Simulation summary

According to PET-OMat-S (machine-learned potential), Ga₃Co₃Fe₃Ti₂Hf in Imm2 has an enthalpy of formation of -0.44 eV/atom.
According to LDA, WRbCsO₄ in I4̄ has an enthalpy of formation of -2.41 eV/atom.